DFT results

Calculations on a Ca atom occupying a Sc lattice site (CaSc) (8-fold site) in Sc5Si3 (space group P63/mcm) (site fraction 1/30) with r²SCAN yield a DOS near E_F (about ±0.4 eV) of 0.586 states/eV per atom.
With r²SCAN, we obtain for a Ga atom occupying an In lattice site (GaIn) in InPd2Sb (space group P-6m2) (site fraction 1/8) a DOS near E_F (about ±0.4 eV) of 0.467 states/eV per atom.
Calculations on neutral antisite Ba on the Zr sublattice (BaZr) (site 2 of 3) in Ba2O13Zr6 (space group C2/m) (periodic cell with 42 atoms) with r²SCAN yield a DOS near E_F (about ±0.4 eV) of 0.114 states/eV per atom.
Calculations on a neutral Sn vacancy (site 1 of 2) in TaTi2Sn2Se10 (space group P3m1) (45-atom cell) with HSE06+D3(BJ) yield a DOS near E_F (about ±0.4 eV) of 0.312 states/eV per atom.
Calculations on a neutral vacant Mg site (VMg) in MgPd6Sc (space group P4/mmm) (periodic cell with 32 atoms) with r²SCAN yield a DOS near E_F (about ±0.4 eV) of 0.811 states/eV per atom.
Calculations on Co4Ir4Nb3Ti (space group Imm2) with r²SCAN yield a DOS near E_F (about ±0.4 eV) of 0.675 states/eV per atom and a mixing energy relative to NbIrCo and TiIrCo in the P63/mmc structure of -5.458 meV atom⁻¹.
Calculations on Ta7Mo (space group P2/m) with rev-vdW-DF2 yield a DOS near E_F (about ±0.4 eV) of 1.216 states/eV per atom.
Calculations on a Cl atom occupying a Se lattice site (ClSe) (3-fold site) in Chevrel-phase Mo6Se8Sr (site fraction 1/16) with HSE12s yield a DOS near E_F (about ±0.4 eV) of 0.293 states/eV per atom.